Calculated properties

Q: What does DFT (r2SCAN) give for an O vacancy with added H near the interface of amorphous Al2O3 on amorphous SiO2 (1.2 Å into the amorphous Al2O3 from interface 2) (remark: one site in one model; a lower structure may be missing; the passivant doesn't stay bonded at the defect; includes a wider rearrangement of the stack; an unsure charge correction; not checked against measurements)?
A: The binding energy (positive if bound) relative to interstitial H 4.3 Å into the amorphous SiO2 (Fermi level at the VBM of amorphous Al2O3) is -0.45 eV.